First-principles data

DD-PBE0 on HSE06 geometries run on 4H-SiC (P63mc), Si on C's site next to interstitial O, 4H polytype, charge -1, spin 1/2, on the hexagonal site of C, about Cs symmetry, nucleus: Si with 1 O at 1.82 Å, 3 C at 1.89 to 1.90 Å and 1 Si at 2.24 Å, 2.24 Å from the atom with the most spin (remark: this charge is never the stable one; the isotropic part lacks core polarization) finished: ²⁹Si Fermi contact term = -60.8 MHz, axial component b of the ²⁹Si hyperfine tensor (A∥ = a + 2b) = -21.3 MHz
PBEsol on HSE06 geometries run on diamond cubic silicon, substitutional gold neighboring substitutional tellurium (AuSi–TeSi), charge +1, spin 1, about C3v symmetry, nucleus: Si with 4 Si at 2.35 to 2.36 Å, 7.71 Å from the atom with the most spin, mean of 6 alike (remark: the ground state is unsure; the isotropic part lacks core polarization) finished: ²⁹Si Fermi contact term = -3.51 MHz, axial component b of the ²⁹Si hyperfine tensor (A∥ = a + 2b) = -1.15 MHz